When Cl substituting for S in lautite (CuAsS) (space group Pnma) (1 in 8) is calculated with r2SCAN+D3(BJ)-ATM, the substitutional energy is 0.41 eV. When a mercury-on-gold substitution (8-fold site) in AlZn4Au3Y2 (space group C222, orthorhombic) (1 in every 9 substituted) is calculated with HSE, the DOS near E_F (about ±0.4 eV) is 0.386 states/eV per atom. We ran GGA-PBEsol on MgCd4Se5 (space group I-4) and found that its directionally averaged hole effective mass (harmonic mean) is 0.223 m_e, its G_VRH is 15.24 GPa, its VRH-averaged elastic modulus E is 41.57 GPa, its elastic tensor component C11 is 67.35 GPa and its elastic tensor component C12 is 40.29 GPa. We ran r2SCAN+D3(BJ)-ATM on neutral niobium on the platinum site (next to 12 Pt) in Pt7Nb (space group C2/m, monoclinic) (32-site supercell, μ_Pt at the Pt-rich limit) and found that its formation energy E_f is 0.87 eV. We ran DFT-LDA on neutral indium on the cobalt site in In5CoLa (space group P4/mmm, tetragonal) (28-atom simulation cell) and found that its DOS near E_F (about ±0.4 eV) is 0.481 states/eV per atom. We ran BEEF-vdW on a zirconium-on-niobium substitution in Nb4LaLi3O12 (space group Im-3, cubic) (1 in every 8 substituted) and found that its DOS near E_F (about ±0.4 eV) is 0.191 states/eV per atom. We ran r²SCAN on Al2Ag3NaB2S8 (space group C2, monoclinic) and found that its formation enthalpy is -0.73 eV/atom. We ran r²SCAN on a tantalum-on-ruthenium substitution in RuCoSr3O6 (space group R-3c, rhombohedral) (1 in every 4 substituted) and found that its substitutional energy is -6.29 eV. We ran r²SCAN on B3P2Sb (space group P3m1, trigonal) and found that its unit-cell parameter a is 3.386 angstrom and its cell length c is 16.62 angstrom. We ran r2SCAN+SOC on Cl substituting for Te in Sc3As2Te (space group P63/mmc) (1 in 8) (remark: doubtful: it includes the strain energy of another functional's geometry) and found that its substitutional energy is -0.08 eV. When a neutral missing selenium atom (site 2 of 4) in SnPbMg2Se4 (space group Pmm2, orthorhombic) (supercell size: 32 atoms, reference: pure elements) is calculated with GGA-PBEsol, the formation energy E_f is 2.31 eV. When a neutral helium interstitial defect in ordered Mg0.5Zn0.5O (space group P3m1, trigonal) (supercell size: 36 atoms, reference: pure elements) is calculated with GGA-PBEsol, the formation energy E_f is 1.04 eV.